Computed values

compound  space group  method  energy of mixing from Ba4O3 and Sr4O3 in the P-43m structure [meV/atom]
barium strontium oxide Ba₂Sr₂O₃  Cmm2, No. 35  LAK  10.25